First-principles data

Calculations on the band of the bend of CH bonded to two C and Mg (the 3rd highest in wavenumber of 4 such; 2 modes per cell) at the reacting site after the step O-SiMe3* + MgCp2 → O-Mg(C5H5)* + Si(C5H5)Me3 (earlier: SiMe3(NMe2) binds at O-H and loses NMe2 as HNMe2) on low-cristobalite SiO2(101) (single-silanol coverage: 4.9 nm⁻²) (1.6 nm² cell) with PBEsol (remark: not checked against measurements; the product may have lower forms) yield an infrared intensity per cell for polarization perpendicular to the surface of 9.3 km/mol. With r2SCAN+rVV10, we obtain for the band of the twist of SiH2 bonded to Ge and Si (mixed with the rock of SiH3 bonded to Si; one mode per cell) at the reacting site after the step Si2H6(g) → Si2H5* + H* (at two bonded surface atoms (bare Ge and bare Ge)) on Si(110) slab with H atoms on the remaining surface sites (1.3 nm² cell) (remark: not checked against measurements; the product may have lower forms) an infrared intensity per cell for polarization perpendicular to the surface of 1.2 km/mol.